According to r2SCAN+rVV10, CF₂ on the bare niobium (110) surface (undissociated, 0.81 molecules/nm²) (remark: at best metastable, as a reacted form is lower in r2SCAN+rVV10) has a shortest interfacial C-Nb bond, adsorbate C to substrate Nb of 2.13 Å, a shortest interfacial F-Nb bond, adsorbate F to substrate Nb of 2.35 Å and a largest C-F bond length change, adsorbed minus free molecule of 0.125 Å.